| Compound | System | Functional | Remark | Transition-state level, with the zero of energy at the separated reactants [eV] | Barrier height measured from the adsorbed state [eV] |
|---|---|---|---|---|---|
| monoclinic HfO2(-111) hydroxylated to 2.3 OH/nm² at terminal sites and 2.3 OH/nm² at bridging sites | reaction [C6H5N]H* + Hf(NMe2)4 → [C6H5N]Hf(NMe2)3* + HNMe2 (Hf(NMe2)4 = tetrakis(dimethylamido)hafnium) at a full inhibitor layer of aniline (bound by aniline + OH* → C6H6N* + H2O; 4.6 per nm²), less one molecule per cell,, 1.31 nm² cell | HSE06-D3(BJ)//r2SCAN+rVV10 | not checked against measurements; from a constrained structure, not a true saddle | 3.24 | 4.05 |